First-principles data

At the WC level, a sheet of HfZrS3Se (C2/m) (2 layers) shows an E_vac − E_VBM of 6.05 eV.
According to r2SCAN+D4, the (0001) surface of Cs2ThI6 (P-3m1) (20.5 Å film) has an E_vac − E_VBM of 6.10 eV.
According to LDA, a sheet of Pt3NiO8 (R-3m) (1 layer) has an E_vac − E_VBM of 7.46 eV.
According to N12-SX, the (100) Cs2MgSnTe4 surface (I-42m) (9.0 Å thin film) has an E_vac − E_VBM of 5.69 eV.
According to HSE06, a (001)-cut slab of BiAlO3 (thickness ≈ 10 Å, indices referred to the ordered cell, La substituted for the outermost Bi) has an E_vac − E_VBM of 6.26 eV.
According to r2SCAN, the (10-10) surface of Na3Ba3PBi2 (P-62m) (14.5 Å film) has an E_vac − E_VBM of 2.93 eV.
At the PBEsol+D3(BJ) level, the (001) beta-potassium borohydride surface (6.5 Å thin film) shows an E_vac − E_VBM of 6.59 eV.
According to r2SCAN, the (110) ScCuSnS3 surface (Cmc21) (7.2 Å thin film) has an E_vac − E_VBM of 5.21 eV.
At the r2SCAN+D3(BJ) level, the (100) BaLaNO surface (Pca21) (7.4 Å thin film) shows an E_vac − E_VBM of 2.01 eV.
According to BEEF-vdW, a sheet of AsP5 (remark: doubtful) has an E_vac − E_VBM of 5.44 eV.
According to N12, the (100) MgHg2S3 surface (Cmc21) (6.1 Å thin film) has an E_vac − E_VBM of 5.98 eV.
According to WC, a 2D sheet of NbS2Br2 has an E_vac − E_VBM of 5.62 eV.
At the GAM level, the (11-20) RaPbTeO6 surface (P312) (11.0 Å thin film) shows an E_vac − E_VBM of 6.66 eV.
At the HISS level, the (110) Al2SSe2 surface (Imm2) (10.8 Å thin film) shows an E_vac − E_VBM of 7.41 eV.
According to PBEsol, S substituting for Se (site 1 of 3) in a sheet of W2Se3Te (8.33% S) (remark: doubtful) has an E_vac − E_VBM of 5.04 eV.
At the HISS level, the (11-20) yttrium fluoroselenide surface (P63/mmc) (5.9 Å thin film) shows an E_vac − E_VBM of 6.77 eV.